Simulation summary

compound; space group; case; theory; remark; relaxation volume (charge 0) [Å³]; slope of the formation energy with tensile biaxial strain in the (001) plane (charge 0) [meV/%]; slope of the formation energy with tensile strain under uniaxial stress along [100] (charge 0) [meV/%]
InGaZnO4; P2/m; Hf–F complex (Hf_In–F_i), ordered-cation model, ground-state structure for each q; HSE; not checked against measurements; 2.7; -109; -41